formula, symmetry, system, functional, remark, result
zinc-blende Ge0.5Si0.5, F-43m, Ta_Ge, r2SCAN with HSE06 band edges, "spin-orbit coupling matters here, and is left out; less sure for a partly filled d or f shell; a charge may not be stable", donor level (+1/0) above E_v 0.09 eV; donor level (+1/0) below E_c 1.00 eV
gaseous ZnMe(OiPr), -, name: isopropoxo(methyl)zinc, B2GP-PLYP-D3(BJ)//ωB97X-D3(BJ), not checked against measurements, vertical IP 9.31 eV; IP_ad 8.90 eV
otherwise hydrogen-saturated 2×1 silicon (001) surface, -, "band of the Ge-Cl stretch of Cl bonded to Ge (one mode per cell) at the reacting site after the step SiH3Cl(g) → SiH3* + Cl* (at neighbouring atoms of two dimers in one row (bare Ge and bare Ge)), 2.4 nm² cell", PBEsol, the product may have lower forms, mean bond distance of the stretching bonds 2.200 Å
Σ3 (55-1)/(117)[1-10] asymmetric tilt grain boundary in rock-salt TaC, -, -, PBEsol + SOC + Landauer transport, the same calculation in r2SCAN missed its lab check on pure metals' clean boundaries; a lower structure may exist, resistance-area product 1.71 fΩ m²; mean reflection coefficient for electrons arriving from the (55-1) grain 65.5 %; mean reflection coefficient for electrons arriving from the (117) grain 62.0 %; Landauer–Büttiker conductance per unit area 0.3735 ×10¹⁵ S/m²
Mo, Im-3m, "interstitial Mo at the 1/2⟨111⟩ 71° mixed dislocation, Burgers vector 1/2⟨111⟩, line along ⟨111⟩, glide plane (110), one defect per 8.1 Å of line", PBEsol, -, lowest-energy site to core center distance 1.7 Å; Voronoi excess volume of its most favourable core site before segregation 10.6 %
Ru, P6_3/mmc, "H_i migration, no tunneling, in the fastest direction, along [001]", RPBE + harmonic transition-state theory on rescaled r2SCAN geometries and vibrations, the same calculation in r2SCAN missed its lab check on activation energies, "log₁₀ D (D in m²/s) at 100 °C -13.7; log₁₀ D (D in m²/s) at 400 °C -10.4; log₁₀ D (D in m²/s) at 800 °C -8.8; effective activation energy of diffusivity, −k_B d(ln D)/d(1/T), at 400 °C 0.55 eV; base-10 logarithm of the Arrhenius prefactor for diffusion in m²/s at 400 °C -6.2"
NH2-functionalized α-cristobalite SiO2(101) with 4.9 groups/nm², -, "reaction N-H* + Sn(NMe2)4 → N-Sn(NMe2)3* + HNMe2 (first ligand exchange), 1.63 nm² cell", rev-vdW-DF2//r2SCAN+rVV10, "not checked against measurements; the surface is metastable, as it has a lower form", "reactant adsorption energy (negative if bound) -0.79 eV; energy of reaction between isolated reactants and isolated products -0.54 eV; energy of reaction from isolated reactants to isolated products, at the best site identified -0.67 eV; reaction energy to the adsorbed product state, referenced to the separated reactants, before desorption -0.52 eV; desorption energy of the gaseous product -0.02 eV"
amorphous phase of In-Ga-Zn-O with 1:3:2 cation stoichiometry, -, "Ga atom (neighbours O at 1.77, 1.79 and 1.82 Å; nearest metal Ga at 3.04 Å; 2.17 Å from the defect) at an O vacancy (charge +1; the missing O was bonded to 2 Ga and 1 Zn; nearest metals Ga at 1.9 Å, Zn at 2.0 Å, Ga at 2.2 Å, Ga at 3.7 Å and Zn at 3.9 Å)", r2SCAN, a learned potential made the glass; this form is never the stable one in HSE06, local s spin magnetization inside the PAW sphere 0.006 electrons; p-orbital spin population in the atom's PAW sphere 0.014 electrons; local d spin magnetization in the PAW sphere 0.008 electrons
Cu, Fm-3m, "S interstitial at the (1/2)⟨110⟩ dislocation of 60° character, Burgers vector 1/2⟨110⟩, line along ⟨110⟩, glide plane (111), one defect per 7.6 Å of line", PBEsol, -, "nearest-neighbor distance of S at the dislocation core 2.15 Å; Löwdin Q(S), core site -0.66 e; lowest-energy site to core center distance 2.6 Å; Voronoi excess volume of its most favourable core site before segregation 2.1 %"
the gas-phase dissociation SiMe(NH2)3 → Si(NH2)3 + CH3, -, -, B2GP-PLYP-D3(BJ)//ωB97X-D3(BJ), not checked against measurements, "bond strength (BDE, 0 K) 3.93 eV"
a-InGaZnO4 at a low density of 5.53 g/cm³, -, "Ga atom (bonded to 4 O at 1.84 to 1.89 Å), defect-free, quenched sample 6", r2SCAN, such values missed their lab check; a learned potential made the glass, NQCC C_Q for Ga-71 19.8 MHz; η_Q 0.63
gas-phase reaction Si2H6 → SiH(SiH3) + H2, -, -, transition-state theory on PBE0-D3(BJ), not checked against measurements; the saddle lies below the separated products, log10[k∞(200 °C)/s⁻¹] -9.3; log10[k∞(300 °C)/s⁻¹] -4.5; log10[k∞(400 °C)/s⁻¹] -1.4